{"compound": "Mg₂La₃Zn", "space_group": "Cmmm", "method": "GGA-PBEsol", "minimum optical phonon frequency ω_min at the Γ point (imaginary modes negative) [cm^-1]": 24.95, "electron-phonon coupling constant λ": 0.666, "mean free path of electrons at room temperature [nm]": 2.420}
{"compound": "BeMgSi₂As₄", "space_group": "I4̄2m", "system": "in the unit cell of BeMgGe₂As₄", "method": "r²SCAN", "minimum optical phonon frequency ω_min at the Γ point (imaginary modes negative) [cm^-1]": 103.6}
{"compound": "Ga₂Se₂Te", "space_group": "I4₁md", "method": "r²SCAN", "minimum optical phonon frequency ω_min at the Γ point (imaginary modes negative) [cm^-1]": 45.01}
{"compound": "ZrMo₃B₄", "space_group": "Pmm2", "method": "GGA-PBEsol", "minimum optical phonon frequency ω_min at the Γ point (imaginary modes negative) [cm^-1]": 149.5, "electron-phonon coupling constant λ": 0.465, "mean free path of electrons at room temperature [nm]": 5.967}